First-principles data

When HfO2 (Pca21) (at 9 GPa) is calculated with GGA-PBEsol, the enthalpy difference with respect to the cubic fluorite structure is -24.89 meV/atom.